{"compound": "Ba2P", "space_group": "I41/amd, #141", "method": "optB88-vdW", "DOS within ~0.2 eV of E_F [states/eV per atom]": 0.700}